DFT results

Formula  Symmetry  Case  Functional  Static permittivity  observed
monoclinic ZnBr₃  C2, no. 5  -  GAM  8.1  -
monoclinic Cs₃La₃Te₅S  Cm, no. 8  -  r2SCAN meta-GGA  12.0  -
BeZnS2  P-4m2  -  DFT (PBEsol)  8.3  -
SrZrO3  Pnma  -  r2SCAN meta-GGA  35.5  static permittivity 38 (ceramic, 293 K)
CaPdO3  P6322  -  DFT (PBEsol)  10.7  -
rhombohedral Au₃NbSe₃Te  R3m, no. 160  -  r2SCAN+D3(BJ)-ATM  9.1  -
RbHSe  P-1  -  DFT (PBEsol)  6.3  -
monoclinic CsRbMg₃SiAs₄  P2, no. 3  [010], [100] shear strain component = +1.5%  r2SCAN meta-GGA  11.8  -